cubic Cu (copper) (Fm3̄m), tungsten as a solute on the (111) face, W_Cu substitution in the A-step edge row, unreconstructed (557) vicinal with 12.4 Å wide terraces, 1 W per 7.6 Å of step by RPBE on rescaled PBEsol geometries => magnetic moment on the W atom 1.7 μ_B